{"formula": "Ni3InN(111)", "sg": "#221", "case": "NM calculation", "xc": "r2SCAN+rVV10", "work function [eV]": 4.9}
{"formula": "willemite-II Si3N4", "sg": "I-43d", "case": "interstitial H", "xc": "r²SCAN", "change of the cell's net moment with one H atom added [μB]": 1}
{"formula": "NaTlCu12Al16Th2O48", "sg": "#196", "xc": "HSE06", "computed band gap [eV]": 2.7}
{"formula": "Ra2OsO6", "sg": "#58", "xc": "r²SCAN", "bulk modulus [GPa]": 74}
{"formula": "Pd15Se2", "sg": "#115", "xc": "r²SCAN", "computed band gap [eV]": 0.0}
{"formula": "La12Cu11MnO36", "sg": "#2", "xc": "HSE06", "largest atomic moment [μB]": 2.57, "magnetisation [T]": 0.07}
{"formula": "Ca6Sc15Th2HfO32", "sg": "Pm", "case": "(001) surface", "xc": "r²SCAN", "surface energy [J/m2]": 1.0}
{"formula": "Zr2O3(OH)2", "sg": "#14", "xc": "DD-r2SCANH with spin-orbit coupling", "excess of the least direct gap over the band gap by DD-r2SCANH [eV]": 0.00}
{"formula": "BiCuF8", "sg": "#14", "xc": "HSE06+D3", "computed band gap [eV]": 3.5}
{"formula": "YB3O6", "sg": "#2", "xc": "r2SCAN+rVV10", "formation energy [eV/atom]": -2.9}
{"formula": "TlBi2(0001)", "sg": "#191", "xc": "r2SCAN+rVV10", "surface energy [J/m2]": 0.5}
{"formula": "Ba2Ag2ZnO2Se2", "sg": "Cmce", "xc": "r²SCAN", "shear modulus [GPa]": 31, "Young's modulus [GPa]": 79}
{"formula": "SrPd2Bi2", "sg": "I4/mmm", "case": "(103) surface", "xc": "PBEsol", "work function [eV]": 3.8}
{"formula": "Ga3AlSb4", "sg": "P-43m", "xc": "r2SCAN+rVV10", "net magnetic moment [μB/atom]": 0.0}
{"formula": "PmAlO3(10-14)", "sg": "#167", "xc": "r²SCAN", "remark": "4f levels left out", "ionization energy [eV]": 6.7}
{"formula": "ZrTiGe", "sg": "#129", "case": "NM calculation", "xc": "r²SCAN", "density [g/cm³]": 6.46, "cohesive energy [eV/atom]": 5.55, "states at Fermi level [per eV per atom]": 0.804}
{"formula": "ZnAlAsTe", "sg": "Pmn21", "case": "(130) surface", "xc": "r²SCAN", "ionization energy [eV]": 5.6}
{"formula": "Mo2PtN(20-21)", "sg": "#194", "xc": "r²SCAN", "surface energy [J/m2]": 2.2}
{"formula": "Sr7Nb6O21", "sg": "#148", "xc": "r²SCAN", "formation energy [eV/atom]": -3.2}
{"formula": "BaSr3Te2Se2", "sg": "#160", "xc": "r²SCAN", "bulk modulus [GPa]": 38}
{"formula": "Mg10ZnO10(OH)F", "sg": "#160", "xc": "r2SCAN+rVV10", "computed band gap [eV]": 3.2}
{"formula": "SF6(10-10)", "sg": "#164", "xc": "r2SCAN+rVV10", "surface energy [J/m2]": 0.1}
{"formula": "Ca3TaF11", "sg": "#2", "xc": "r2SCAN+rVV10", "formation energy [eV/atom]": -4.0}
{"formula": "Hf5Ge3B", "sg": "#193", "xc": "r²SCAN", "formation energy [eV/atom]": -0.8}
{"formula": "SrRu8O20", "sg": "#113", "xc": "r²SCAN", "net magnetic moment [μB/atom]": 0.0}
{"formula": "MgPd2Ga", "sg": "#123", "xc": "r²SCAN", "net magnetic moment [μB/atom]": 0.0}
{"formula": "Sc2NiGe6(150)", "sg": "#65", "case": "NM calculation", "xc": "r²SCAN", "surface energy [J/m2]": 1.1}
{"formula": "Sr3SnNb8O24", "sg": "P1", "xc": "r²SCAN", "net magnetic moment [μB/atom]": 0.0}
{"formula": "Hf2Ni", "sg": "I4/mcm", "case": "(111) surface, no spin", "xc": "r²SCAN", "work function [eV]": 3.8}
{"formula": "SrBiMgSbO6", "sg": "#146", "xc": "r2SCAN+rVV10", "density [g/cm³]": 7.06, "energy above competing phases [meV/atom]": -11, "cohesive energy [eV/atom]": 4.89}
{"formula": "Hf2TaMoC4(10-10)", "sg": "#194", "xc": "the study of adsorption in HSE06 (starting from r2SCAN's structures)", "adsorption energy of H by HSE06 [eV]": -0.85, "adsorption energy of N by HSE06 [eV]": -1.09, "adsorption energy of H less that of N by HSE06 [eV]": 0.24}
{"formula": "TiTa2ZnC2", "sg": "#194", "case": "He interstitial", "xc": "r²SCAN", "binding energy of one added He atom [eV]": -1.71, "volume that one added He atom takes up [Å³]": 5.6, "change of the cell's net moment with one He atom added [μB]": 0.00}